Task: estimate the r2SCAN-D4//ωB97X-D3(BJ) result for gaseous Ni(CO) (name: carbonylnickel) (remark: the double hybrid and the other functionals disagree).
Answer: adiabatic ionization potential 8.04 eV

Task: estimate the B2GP-PLYP-D3(BJ)//ωB97X-D3(BJ) result for gaseous Hf(NEtMe) (name: (ethylmethylamido)hafnium) (remark: not checked against measurements).
Answer: adiabatic ionization potential 5.74 eV

Task: estimate the ωB97M-V//ωB97X-D3(BJ) result for gaseous CH2ClCHCl (remark: not checked against measurements).
Answer: adiabatic ionization potential 8.10 eV

Q: What does B2GP-PLYP-D3(BJ)//ωB97X-D3(BJ) give for gaseous AlFI (name: fluoroiodoaluminium)?
A: The adiabatic ionization potential is 7.72 eV.

Q: What does r2SCAN-D4//ωB97X-D3(BJ) give for gaseous BF2Cl (name: chlorodifluoroborane)?
A: The adiabatic ionization potential is 12.36 eV.

Q: What does PBE0-D3(BJ)//ωB97X-D3(BJ) give for gaseous IrOBr4 (name: tetrabromooxoiridium) (remark: not checked against measurements)?
A: The adiabatic ionization potential with rearrangement of the cation is 9.24 eV, the electron affinity (vertical) is 3.80 eV, the adiabatic electron affinity is 4.36 eV and the anion VDE is 4.67 eV.

Q: What does B2GP-PLYP-D3(BJ)//ωB97X-D3(BJ) give for gaseous IrF4 (name: iridium tetrafluoride) (remark: not checked against measurements; a ground state's spin is unsure)?
A: The adiabatic ionization potential is 11.90 eV.

Task: estimate the ωB97M-V//ωB97X-D3(BJ) result for gaseous TaCl4(NEtMe) (name: tetrachloro(ethylmethylamido)tantalum) (remark: not checked against measurements; the ion is at best metastable).
Answer: adiabatic ionization potential 8.43 eV

Q: What does ωB97M-V//ωB97X-D3(BJ) give for gaseous CH3CCl(CH2)CH3 (remark: not checked against measurements)?
A: The adiabatic ionization potential with rearrangement of the cation is 6.91 eV.

Task: estimate the B2GP-PLYP-D3(BJ)//ωB97X-D3(BJ) result for gaseous PtF3 (name: platinum trifluoride) (remark: not checked against measurements; a ground state's spin is unsure).
Answer: adiabatic ionization potential 11.55 eV

Task: estimate the CCSD(T)//ωB97X-D3(BJ) result for gaseous C2F3 (name: trifluorovinyl radical) (remark: a ground state's spin is unsure).
Answer: adiabatic ionization potential 10.11 eV

Task: estimate the B2GP-PLYP-D3(BJ)//ωB97X-D3(BJ) result for gaseous CFBrI2 (name: bromofluorodiiodomethane) (remark: not checked against measurements).
Answer: adiabatic ionization potential with rearrangement of the cation 9.21 eV, electron affinity (vertical) 1.00 eV, adiabatic electron affinity 1.78 eV and anion VDE 2.56 eV

Task: estimate the B2GP-PLYP-D3(BJ)//ωB97X-D3(BJ) result for gaseous Ni(OMe)2 (name: dimethoxonickel) (remark: not checked against measurements; a ground state's spin is unsure).
Answer: adiabatic ionization potential 9.45 eV

Q: What does ωB97M-V//ωB97X-D3(BJ) give for gaseous SnCl(NEtMe) (name: chloro(ethylmethylamido)tin) (remark: not checked against measurements)?
A: The adiabatic ionization potential is 7.76 eV.

Q: What does r2SCAN-D4//ωB97X-D3(BJ) give for gaseous PdF4 (name: palladium tetrafluoride) (remark: not checked against measurements; a ground state's spin is unsure)?
A: The IE_ad (cation made up of loosely associated fragments) is 13.96 eV.

Task: estimate the PBE0-D3(BJ)//ωB97X-D3(BJ) result for gaseous BF3(NCMe) (name: (acetonitrile)trifluoroboron) (remark: not checked against measurements).
Answer: IE_ad (cation made up of loosely associated fragments) 11.85 eV, adiabatic electron affinity 0.80 eV and anion VDE 2.63 eV